DFT results

AsBrO$_{8}$P$_{2}$ [No. 12] | DFT-r2SCAN | arsenic 4s occupation number per atom: 0.6 | band center ε_4s − E$_{VBM}$ of occupied As states: -13.30 eV | arsenic 4p occupation number per atom: 1.2 | band center ε_4p − E$_{VBM}$ of occupied As states: -9.43 eV | phosphorus 3p occupation number per atom: 1.0 | band center ε_3p − E$_{VBM}$ of occupied P states: -6.81 eV
C$_{16}$H$_{8}$F$_{2}$N$_{2}$O$_{2}$ [No. 14] | r2SCAN+SOC | valence-band spin splitting Δ$_{v}$: 0.00 meV | coefficient α of the SOC-induced valence-band spin splitting: 0.00 eV Å | conduction-band spin splitting: 0.00 meV | CB spin-splitting coefficient α: 0.00 eV Å
PtCrTe4 [P2/m] | r2SCAN+rVV10 | electric field gradient V$_{zz}$ at Cr: 1.34 ×10²¹ V/m² | EFG asymmetry (Cr): 0.43 | magnitude of e²qQ/h at the Cr site: 4.86 MHz | maximum chromium nuclear quadrupole resonance (NQR) frequency: 2.50 MHz
Cl$_{2}$S$_{4}$TaTl$_{5}$ [No. 38] | r2SCAN+rVV10 | energy above the convex hull: 49 meV/atom | cohesive energy per atom: 3.80 eV per atom | D$_{calc}$: 6.32 g/cc | spin-orbit-corrected formation energy per atom: -0.814 eV per atom
NaO$_{12}$PSi$_{2}$Ta$_{2}$ [No. 9] | DFT-r2SCAN | tantalum 5d occupation number per atom: 2.3 | band center ε_5d − E$_{VBM}$ of occupied Ta states: -4.26 eV | silicon 3p occupation number per atom: 0.8 | band center ε_3p − E$_{VBM}$ of occupied Si states: -4.17 eV | phosphorus 3p occupation number per atom: 1.0 | band center ε_3p − E$_{VBM}$ of occupied P states: -5.53 eV
Ni$_{5}$P$_{2}$Pd [No. 71] | DFT-r2SCAN | 450 nm reflectance: 49 % | 550 nm reflectance: 50 % | 633 nm reflectance: 52 % | 650 nm reflectance: 53 %
CdCr$_{4}$FeS$_{8}$ [No. 216] | DFT-r2SCAN | calculated E$_{g}$: 0.40 eV
CoIr$_{5}$W$_{2}$ [No. 38] | DFT-r2SCAN | N_5d(E$_{F}$) of W in states/(eV·W atom): 0.55 | N_3d(E$_{F}$) of Co in states/(eV·Co atom): 0.74 | N_5d(E$_{F}$) of Ir in states/(eV·Ir atom): 0.51